| Crystal | Space group | Functional | Crystallographic density D_x [g/cm3] | Average nearest-neighbour interatomic distance [Å] | Unit-cell parameter a [Å] | Lattice parameter c [Å] | Average nearest-neighbor distance at the 6-coordinate Ge site [Å] |
|---|---|---|---|---|---|---|---|
| NbTa₂Ge₃ | P3̄m1 | r2SCAN | 10.39 | 2.614 | 3.700 | 9.069 | 2.617 |